| Formula | Space group | System | Method | Remark | Result |
|---|---|---|---|---|---|
| transition state of the gas-phase addition MoO2(acac)2 + BCl3 → MoO(BCl2O)(acac)2Cl | - | singlet path, step 1 of 2; acac: acetylacetonate | ωB97X-D3(BJ) | - | magnitude of the imaginary frequency 88 cm-1; total Hirshfeld charge on the first reactant's atoms 0.36 e |
| cubic Zn₇MgSe₈ | #216 | interstitial Ta (Taᵢ), an ordered alloy | r2SCAN with HSE06 band edges | a lower state may be missing; spin-orbit coupling matters here, and is left out; less sure for a partly filled d or f shell; the host's gap may be too narrow | transition level above valence band (+2/+1) 1.97 eV; transition level below conduction band (+2/+1) 0.53 eV |